First-principles data

| Formula | System | Theory | Remark | Result |
|---|---|---|---|---|
| pristine (0001) facet of Ti | ordered monolayer of the carboxylic acid C7H6O2 (R-COOH → RCOO* + ½ H2, R = phenyl), 4.49 molecules per nm², 2 per cell | BEEF-vdW on rev-vdW-DF2 geometries | this kind of calculation missed its lab check; r2SCAN+rVV10's magnetism here may be an artefact; such changes were mostly too negative; a carboxylate has bent over, and binds through its carbon too; without spin, though the layer may be magnetic | change in work function on coating -1.17 eV |
| pristine (111) facet of Ni | ordered monolayer of the carboxylic acid C13H10O2 (R-COOH → RCOO* + ½ H2, R = biphenyl-4-yl), 4.81 molecules per nm², 2 per cell | rev-vdW-DF2 | this kind of calculation missed its lab check; such changes were mostly too negative | change in work function on coating -1.77 eV |
| pristine (111) facet of Pt | ordered monolayer of the phosphonic acid C6H6F9O3P (R-PO(OH)2 → RPO3H* + ½ H2, R = 1H,1H,2H,2H-perfluorohexyl), 2.5 molecules per nm², 1 per cell | BEEF-vdW on rev-vdW-DF2 geometries | this kind of calculation missed its lab check; such changes were mostly too negative | change in work function on coating -0.08 eV |
| pristine (110) surface of rutile SnO2 | ordered monolayer of the thiol C6HF5S (R-SH → RS* + H*, R = pentafluorophenyl, H* on a surface anion), 3.11 molecules per nm², 2 per cell | rev-vdW-DF2 | this kind of calculation missed its lab check; sensitive to the slab's thickness; such changes were mostly too negative | change in work function on coating (the step in the vacuum level, with no band bending) -0.22 eV |
| pristine (111) facet of Au | ordered monolayer of the carboxylic acid C7H5F9O2 (R-COOH → RCOO* + ½ H2, R = 1H,1H,2H,2H-perfluorohexyl), 3.43 molecules per nm², 1 per cell | BEEF-vdW on rev-vdW-DF2 geometries | this kind of calculation missed its lab check; such changes were mostly too negative; without the herringbone reconstruction | change in work function on coating 1.25 eV |
| pristine (110) facet of W | ordered monolayer of the carboxylic acid C8H8O2 (R-COOH → RCOO* + ½ H2, R = benzyl), 4.72 molecules per nm², 2 per cell | rev-vdW-DF2 | this kind of calculation missed its lab check; such changes were mostly too negative; a carboxylate has bent over, and binds through its carbon too | change in work function on coating -1.46 eV |
| pristine (110) facet of Ta | ordered monolayer of the amine C12H27N (R-NH2 → RNH2*, R = dodecyl), 5.21 molecules per nm², 2 per cell | BEEF-vdW on rev-vdW-DF2 geometries | this kind of calculation missed its lab check; such changes were mostly too negative | change in work function on coating -3.04 eV |
| pristine (111) facet of Ir | ordered monolayer of the thiol C11H24OS (R-SH → RS* + ½ H2, R = 11-hydroxyundecyl), 4.49 molecules per nm², 2 per cell | BEEF-vdW on rev-vdW-DF2 geometries | this kind of calculation missed its lab check; such changes were mostly too negative | change in work function on coating -2.18 eV |
| unpassivated (10-10) face of wurtzite ZnO | ordered monolayer of the thiol C6H6S (R-SH → RS* + H*, R = phenyl, H* on a surface anion), 2.39 molecules per nm², 2 per cell | r2SCAN+rVV10 on rev-vdW-DF2 geometries | this kind of calculation missed its lab check; such changes were mostly too negative | change in work function on coating (the step in the vacuum level, with no band bending) -0.36 eV |
| pristine (0001) facet of Re | ordered monolayer of the carboxylic acid C9H18O2 (R-COOH → RCOO* + ½ H2, R = octyl), 4.36 molecules per nm², 2 per cell | rev-vdW-DF2 | this kind of calculation missed its lab check; such changes were mostly too negative | change in work function on coating -1.82 eV |
| bare rutile GeO2(110) | ordered monolayer of the amine C4H11N (R-NH2 → RNH2*, R = butyl), 2.8 molecules per nm², 1 per cell | BEEF-vdW on rev-vdW-DF2 geometries | this kind of calculation missed its lab check; sensitive to the slab's thickness; such changes were mostly too negative | change in work function on coating (the step in the vacuum level, with no band bending) -2.79 eV |
| bare β-Ga2O3(010) | ordered monolayer of the sulfonic acid C10H5F17O3S (R-SO3H → RSO3* + H*, R = 1H,1H,2H,2H-perfluorodecyl, H* on a surface anion), 1.46 molecules per nm², 1 per cell | optB88-vdW on rev-vdW-DF2 geometries | this kind of calculation missed its lab check; such changes were mostly too negative | change in work function on coating (the step in the vacuum level, with no band bending) -0.19 eV |
| bare ZrN(100) | ordered monolayer of the amine C12H27N (R-NH2 → RNH2*, R = dodecyl), 3.82 molecules per nm², 2 per cell | r2SCAN+rVV10 on rev-vdW-DF2 geometries | this kind of calculation missed its lab check; such changes were mostly too negative | change in work function on coating -1.22 eV |
| pristine (111) facet of Al | ordered monolayer of the alcohol C18H38O (R-OH → RO* + ½ H2, R = octadecyl), 4.15 molecules per nm², 2 per cell | rev-vdW-DF2 | this kind of calculation missed its lab check; such changes were mostly too negative; a thicker slab binds a little more weakly | change in work function on coating -0.82 eV |
| clean Ta-terminated θ-TaN(0001) | ordered monolayer of the amine C8H19N (R-NH2 → RNH2*, R = octyl), 4.48 molecules per nm², 1 per cell | r2SCAN+rVV10 on rev-vdW-DF2 geometries | this kind of calculation missed its lab check; such changes were mostly too negative | change in work function on coating -3.04 eV |
| pristine (0001) facet of Ru | ordered monolayer of C6H6O (R-OH → RO* + ½ H2, R = phenyl), 4.54 molecules per nm², 2 per cell | rev-vdW-DF2 | this kind of calculation missed its lab check; such changes were mostly too negative | change in work function on coating -1.35 eV |
| unfunctionalized GaN(10-10) | ordered monolayer of the carboxylic acid C5H10O2 (R-COOH → RCOO* + H*, R = butyl, H* on a surface anion), 2.43 molecules per nm², 2 per cell | optB88-vdW on rev-vdW-DF2 geometries | this kind of calculation missed its lab check; such changes were mostly too negative | change in work function on coating (the step in the vacuum level, with no band bending) -1.36 eV |
| bare monoclinic ZrO2(-111) | ordered monolayer of the thiol C6HF5S (R-SH → RS* + H*, R = pentafluorophenyl, H* on a surface anion), 3.38 molecules per nm², 3 per cell | r2SCAN+rVV10 on rev-vdW-DF2 geometries | this kind of calculation missed its lab check; such changes were mostly too negative | change in work function on coating (the step in the vacuum level, with no band bending) 0.97 eV |
| pristine (110) surface of rutile TiO2 | ordered monolayer of the carboxylic acid C3H6O2 (R-COOH → RCOO* + H*, R = ethyl, H* on a surface anion), 3.49 molecules per nm², 2 per cell | BEEF-vdW on rev-vdW-DF2 geometries | this kind of calculation missed its lab check; sensitive to the slab's thickness; such changes were mostly too negative; protons moved, so the layer isn't quite the equation's product | change in work function on coating (the step in the vacuum level, with no band bending) -1.81 eV |
| bare AlN(10-10) | ordered monolayer of the phosphonic acid C11H25O3P (R-PO(OH)2 → RPO3H* + H*, R = undecyl, H* on a surface anion), 3.24 molecules per nm², 1 per cell | rev-vdW-DF2 | this kind of calculation missed its lab check; such changes were mostly too negative; protons moved, so the layer isn't quite the equation's product | change in work function on coating (the step in the vacuum level, with no band bending) 0.69 eV |
| pristine (110) facet of Cu | ordered monolayer of the carboxylic acid C5H10O2 (R-COOH → RCOO* + ½ H2, R = butyl), 4.46 molecules per nm², 2 per cell | r2SCAN+rVV10 on rev-vdW-DF2 geometries | this kind of calculation missed its lab check; such changes were mostly too negative; a thicker slab binds a little more weakly | change in work function on coating -0.30 eV |
| bare hexagonal La2O3(0001) | ordered monolayer of the thiol C6H6S (R-SH → RS* + H*, R = phenyl, H* on a surface anion), 2.99 molecules per nm², 2 per cell | rev-vdW-DF2 | this kind of calculation missed its lab check; such changes were mostly too negative; includes a rearrangement of the surface | change in work function on coating (the step in the vacuum level, with no band bending) 0.22 eV |
| bare Rh(111) | ordered monolayer of the sulfonic acid C4H10O3S (R-SO3H → RSO3* + ½ H2, R = butyl), 3.22 molecules per nm², 1 per cell | r2SCAN+rVV10 on rev-vdW-DF2 geometries | this kind of calculation missed its lab check; such changes were mostly too negative | change in work function on coating -2.11 eV |
| OH-saturated 4H-SiC(0001), each outermost Si carrying one OH | ordered monolayer of the aminosilane C15H35NOSi (O-H* + R-SiMe2(NMe2) → O-SiMe2R* + HNMe2, R = 11-hydroxyundecyl), 2.04 molecules per nm², 1 per cell | BEEF-vdW on rev-vdW-DF2 geometries | this kind of calculation missed its lab check; on the hexagonally stacked one of this polytype's two terraces; such changes were mostly too negative; the uncoated slab has two close forms, which differ in work function; the reference surface relaxed to a lower form | change in work function on coating (the step in the vacuum level, with no band bending) 0.17 eV |
| bare tetragonal SrTiO3(001), TiO2-ended | ordered monolayer of the alcohol C18H38O (R-OH → RO* + H*, R = octadecyl, H* on a surface anion), 3.3 molecules per nm², 1 per cell | r2SCAN+rVV10 on rev-vdW-DF2 geometries | this kind of calculation missed its lab check; such changes were mostly too negative | change in work function on coating (the step in the vacuum level, with no band bending) -0.56 eV |
| unfunctionalized NiAl(110) | ordered monolayer of the phosphonic acid C6H2F5O3P (R-PO(OH)2 → RPO3H* + ½ H2, R = pentafluorophenyl), 4.33 molecules per nm², 2 per cell | rev-vdW-DF2 | this kind of calculation missed its lab check; such changes were mostly too negative | change in work function on coating -0.43 eV |
| bare RuO2(110) | ordered monolayer of the phosphonic acid C12H27O3P (R-PO(OH)2 → RPO3H* + H*, R = dodecyl, H* on a surface anion), 2.55 molecules per nm², 1 per cell | optB88-vdW on rev-vdW-DF2 geometries | this kind of calculation missed its lab check; r2SCAN+rVV10's magnetism here may be an artefact; such changes were mostly too negative; noisy by about 0.05 eV; without spin, though the layer may be magnetic | change in work function on coating -0.97 eV |
| Si(111), with one OH on each top Si atom | ordered monolayer of the aminosilane C16H37NSi (O-H* + R-SiMe2(NMe2) → O-SiMe2R* + HNMe2, R = dodecyl), 2.23 molecules per nm², 2 per cell | optB88-vdW on rev-vdW-DF2 geometries | this kind of calculation missed its lab check; such changes were mostly too negative | change in work function on coating (the step in the vacuum level, with no band bending) -0.20 eV |
| bare β-Mo2N(001) | ordered monolayer of the thiol C12H26S (R-SH → RS* + ½ H2, R = dodecyl), 3.69 molecules per nm², 2 per cell | r2SCAN+rVV10 on rev-vdW-DF2 geometries | this kind of calculation missed its lab check; r2SCAN+rVV10's magnetism here may be an artefact; such changes were mostly too negative | change in work function on coating -0.76 eV |
| pristine (110) facet of Mo | ordered monolayer of the thiol C7H8S (R-SH → RS* + ½ H2, R = benzyl), 4.77 molecules per nm², 2 per cell | rev-vdW-DF2 | this kind of calculation missed its lab check; such changes were mostly too negative | change in work function on coating -1.65 eV |
| (0001) face of beta-Si3N4 covered with 6.0 OH and 6.0 NH per nm² | ordered monolayer of the aminosilane C15H33NSi (O-H* + R-SiMe2(NMe2) → O-SiMe2R* + HNMe2, R = undec-10-enyl), 2 molecules per nm², 1 per cell | r2SCAN+rVV10 on rev-vdW-DF2 geometries | this kind of calculation missed its lab check; such changes were mostly too negative | change in work function on coating (the step in the vacuum level, with no band bending) -0.98 eV |
| unfunctionalized RuAl(110) | ordered monolayer of the alkyne C6H10 (R-C≡CH → RCC* + ½ H2, R = butyl), 3.99 molecules per nm², 1 per cell | r2SCAN+rVV10 on rev-vdW-DF2 geometries | this kind of calculation missed its lab check; r2SCAN+rVV10's magnetism here may be an artefact; such changes were mostly too negative | change in work function on coating -0.79 eV |